Simulation summary

Task: estimate the HSE06 hybrid DFT result for the lanthanum-scandium pair (LaHf–ScHf) in orthorhombic HfO₂ (space group No. 29) (remark: the host may rearrange around La_Hf–Sc_Hf(+2); shallow levels aren't counted).
Answer: max. stable charge state 2 e

Q: What does r2SCAN with HSE06 band edges give for a fluorine-for-oxygen substitution (FO) in tetragonal LaAgOS (space group No. 129) (in the growth that favours it most) (remark: The perfect crystal gains by a distortion that a defect or a carrier set off in another calculation, so it is probably unstable at 0 K, and these numbers are for the undistorted form)?
A: The E_form at the VBM (q = +1) is -1.08 eV and the E_form at the VBM (q = 0) is 1.29 eV.

Q: What does r2SCAN with HSE06 band edges give for an oxygen-for-arsenic substitution (OAs) in chalcopyrite MgSiAs₂ (in the growth that favours it most)?
A: The defect formation energy at mid-gap is 2.29 eV.

Task: estimate the r2SCAN meta-GGA result for the (010) surface of Ti2VC2 (space group C2/m) (ending in Ti2VC2 over Ti2VC2).
Answer: surface energy 1.94 J m⁻²

Task: estimate the r2SCAN with HSE06 band edges result for Se on S's site in Mg2SeS (space group R-3m) (in the growth that favours it most).
Answer: defect formation energy at mid-gap -0.08 eV

Q: What does r2SCAN+rVV10 with HSE06 band edges give for the zinc vacancy (VZn) in cubic Zn₃BeTe₄ (space group No. 215) (in the growth that favours it most) (remark: further charges may be stable)?
A: The E_form at the VBM (q = -1) is 2.00 eV and the E_form at the VBM (q = -2) is 2.67 eV.

Q: What does r2SCAN meta-GGA give for a hexagonal RuNb₃S₆(0001) slab (space group No. 182) (outermost layer a half layer of Ru, subsurface 3 S)?
A: The scalar surface stress ½ Tr f (positive if tensile) is -0.4 N/m.

Q: What does HSE06 hybrid DFT give for the aluminum-tantalum pair (AlZr–TaHf) in monoclinic ordered Hf₀.₅Zr₀.₅O₂ (space group No. 7) (an ordered alloy)?
A: The (+/0) donor level above the valence band is 0.89 eV, the donor ionization energy (+/0) is 4.69 eV, the acceptor ionization energy (0/−) is 4.91 eV, the (0/−) acceptor level below the conduction band is 0.67 eV, the (−/2−) double acceptor level above the valence band is 5.16 eV and the (−/2−) double acceptor level below the conduction band is 0.42 eV.